Computed values

We ran r²SCAN on NiSi3P2 (space group P1) and found that its shear modulus is 88.5 GPa, its Young's modulus is 213 GPa, its Poisson coefficient is 0.20, its crystal density is 3.62 g cm⁻³, its bulk modulus is 118 GPa and its universal anisotropic index is 0.73. When V2Ni9As (space group P4/mmm) is calculated with r²SCAN, the shear modulus is 88.2 GPa, the Young's modulus is 233 GPa, the Poisson coefficient is 0.32, the crystal density is 8.84 g cm⁻³, the bulk modulus is 218 GPa and the universal anisotropic index is 0.30. When La2NiB10 (space group Pbam) is calculated with r²SCAN, the shear modulus is 159 GPa, the Young's modulus is 371 GPa, the Poisson coefficient is 0.17, the crystal density is 5.45 g cm⁻³, the bulk modulus is 187 GPa and the universal anisotropic index is 0.19. When TiCu4 (space group I4/m) is calculated with r²SCAN, the shear modulus is 55.9 GPa, the Young's modulus is 150 GPa, the Poisson coefficient is 0.34, the crystal density is 8.15 g cm⁻³, the bulk modulus is 160 GPa and the universal anisotropic index is 2.7. Experimentally, K2Sn(NH2)6 (R-3m) has a density of 2.15 g/cm³ (powder). When K2Sn(NH2)6 (space group R-3) is calculated with r²SCAN, the shear modulus is 6.0 GPa, the Young's modulus is 15.6 GPa, the Poisson coefficient is 0.31, the crystal density is 2.11 g cm⁻³, the bulk modulus is 12.3 GPa and the universal anisotropic index is 5.6. When Ba3P2 (barium phosphide) (space group Ia-3) is calculated with r2SCAN+rVV10, the shear modulus is 8.5 GPa, the Young's modulus is 23.2 GPa, the Poisson coefficient is 0.36, the crystal density is 3.75 g cm⁻³, the bulk modulus is 28.3 GPa and the universal anisotropic index is 0.05. When Cs2HfI6 (cesium hafnium iodide) (space group Fm-3m) is calculated with r2SCAN+rVV10, the shear modulus is 7.7 GPa, the Young's modulus is 19.6 GPa, the Poisson coefficient is 0.27, the crystal density is 5.16 g cm⁻³, the bulk modulus is 13.9 GPa and the universal anisotropic index is 0.68. We ran r²SCAN on NaLi2AsO4 (space group Pmn2_1) and found that its shear modulus is 32.8 GPa, its Young's modulus is 83.6 GPa, its Poisson coefficient is 0.27, its crystal density is 3.21 g cm⁻³, its bulk modulus is 57.2 GPa and its universal anisotropic index is 1.2. We ran r²SCAN on Y2Au (space group Pnma) and found that its shear modulus is 24.4 GPa, its Young's modulus is 65.4 GPa, its Poisson coefficient is 0.34, its crystal density is 7.85 g cm⁻³, its bulk modulus is 66.1 GPa and its universal anisotropic index is 0.99. When VW (space group Cmmm) is calculated with r²SCAN, the shear modulus is 81.0 GPa, the Young's modulus is 220 GPa, the Poisson coefficient is 0.36, the crystal density is 13.4 g cm⁻³, the bulk modulus is 256 GPa and the universal anisotropic index is 0.37. We ran r²SCAN on Sc2MoB6 (space group P6/mmm) and found that its shear modulus is 231 GPa, its Young's modulus is 522 GPa, its Poisson coefficient is 0.13, its crystal density is 4.96 g cm⁻³, its bulk modulus is 232 GPa and its universal anisotropic index is 0.26. We ran r²SCAN on NaAc(CO3)2 (space group Pmc2_1) and found that its shear modulus is 31.2 GPa, its Young's modulus is 81.4 GPa, its Poisson coefficient is 0.31, its crystal density is 4.82 g cm⁻³, its bulk modulus is 69.4 GPa and its universal anisotropic index is 0.65. We ran r2SCAN+rVV10 on ordered SiSe0.5S1.5 (space group Cm) and found that its shear modulus is 7.3 GPa, its Young's modulus is 18.9 GPa, its Poisson coefficient is 0.30, its crystal density is 2.52 g cm⁻³, its bulk modulus is 11.8 GPa and its universal anisotropic index is 32. We ran r²SCAN on HfCoNiPt (space group Pmmm) and found that its shear modulus is 114 GPa, its Young's modulus is 290 GPa, its Poisson coefficient is 0.27, its crystal density is 14.7 g cm⁻³, its bulk modulus is 210 GPa and its universal anisotropic index is 0.35. When ordered Hg0.2Cd0.8Se (space group R3m) is calculated with r2SCAN+rVV10, the shear modulus is 14.1 GPa, the Young's modulus is 38.8 GPa, the Poisson coefficient is 0.38, the crystal density is 6.08 g cm⁻³, the bulk modulus is 53.9 GPa and the universal anisotropic index is 1.4. Experiment gives RbYbO2 (R-3m) a density of 7.4 g/cm³. We ran r²SCAN on RbYbO2 (space group R-3m) and found that its shear modulus is 54.3 GPa, its Young's modulus is 136 GPa, its Poisson coefficient is 0.25, its crystal density is 7.35 g cm⁻³, its bulk modulus is 90.4 GPa and its universal anisotropic index is 0.74. We ran r²SCAN on BaIn3Sn (space group Imm2) and found that its shear modulus is 10.3 GPa, its Young's modulus is 28.5 GPa, its Poisson coefficient is 0.38, its crystal density is 6.40 g cm⁻³, its bulk modulus is 39.6 GPa and its universal anisotropic index is 13. When Ti4AlC2Bi (space group P-6m2) is calculated with r²SCAN, the shear modulus is 89.2 GPa, the Young's modulus is 219 GPa, the Poisson coefficient is 0.23, the crystal density is 6.30 g cm⁻³, the bulk modulus is 134 GPa and the universal anisotropic index is 0.03. When V6FeAl (space group Pm-3) is calculated with r²SCAN, the shear modulus is 89.3 GPa, the Young's modulus is 228 GPa, the Poisson coefficient is 0.28, the crystal density is 6.17 g cm⁻³, the bulk modulus is 170 GPa and the universal anisotropic index is 0.23. When NdRh2B2C (space group I4/mmm) is calculated with r²SCAN, the shear modulus is 65.1 GPa, the Young's modulus is 177 GPa, the Poisson coefficient is 0.36, the crystal density is 8.39 g cm⁻³, the bulk modulus is 207 GPa and the universal anisotropic index is 1.3. We ran r²SCAN on La2Y3Au2 (space group C2/m) and found that its shear modulus is 21.0 GPa, its Young's modulus is 55.3 GPa, its Poisson coefficient is 0.32, its crystal density is 7.47 g cm⁻³, its bulk modulus is 50.5 GPa and its universal anisotropic index is 0.12. When Sr2Ru2As2N (space group C2/m) is calculated with r²SCAN, the shear modulus is 42.4 GPa, the Young's modulus is 109 GPa, the Poisson coefficient is 0.28, the crystal density is 6.49 g cm⁻³, the bulk modulus is 80.6 GPa and the universal anisotropic index is 0.77. We ran r²SCAN on ScHf3Zr3N8 (space group R-3m) and found that its shear modulus is 177 GPa, its Young's modulus is 429 GPa, its Poisson coefficient is 0.21, its crystal density is 8.73 g cm⁻³, its bulk modulus is 246 GPa and its universal anisotropic index is 0.08. We ran r²SCAN on Sr2Mg2In3 (space group Cmcm) and found that its shear modulus is 20.8 GPa, its Young's modulus is 52.5 GPa, its Poisson coefficient is 0.26, its crystal density is 4.49 g cm⁻³, its bulk modulus is 36.1 GPa and its universal anisotropic index is 0.62.